PBEsol on r2SCAN+rVV10 geometries predicts that Gd-doped anatase TiO₂ with 2 Gd substituting for Ti and 1 oxygen vacancy per 16 formula units (relaxed to zero stress, lowest-energy configuration sampled, SG P1, axes as in ideal anatase, a ≤ b) (remark: not checked against measurements; the anatase cell is probably only metastable) has an average a-axis dynamical effective charge of gadolinium of 3.83 e, an average Gd Born charge Z* parallel to b of 4.29 e, an average dynamical effective charge of gadolinium in the c direction of 4.51 e, an average a-axis dynamical effective charge of titanium of 5.84 e, an average Ti Born charge Z* parallel to b of 6.16 e and an average dynamical effective charge of titanium in the c direction of 5.27 e.

PBEsol on r2SCAN+rVV10 geometries predicts that GdScO₃ with the perovskite structure ((001) film, +2% epitaxial strain, P21/m structure, pseudocubic cell with a ≤ b) (remark: not checked against measurements) has an average a-axis dynamical effective charge of gadolinium of 4.05 e, an average Gd Born charge Z* parallel to b of 3.48 e, an average dynamical effective charge of gadolinium in the c direction of 4.04 e, an average a-axis dynamical effective charge of scandium of 4.01 e, an average Sc Born charge Z* parallel to b of 3.92 e and an average dynamical effective charge of scandium in the c direction of 4.17 e.

PBEsol on r2SCAN+rVV10 geometries gives rutile TiO2 with 2 Gd for Ti and 1 O vacancy in 12 formula units (lowest arrangement found, stress-free, space group P1, the ideal rutile cell's axes a ≤ b) (remark: not checked against measurements; the rutile cell is partly reconstructed; the rutile cell can't hold a distortion that may lower it) an average a-axis dynamical effective charge of gadolinium of 4.08 e, an average Gd Born charge Z* parallel to b of 4.03 e, an average dynamical effective charge of gadolinium in the c direction of 4.72 e, an average a-axis dynamical effective charge of titanium of 5.36 e, an average Ti Born charge Z* parallel to b of 5.34 e and an average dynamical effective charge of titanium in the c direction of 6.19 e.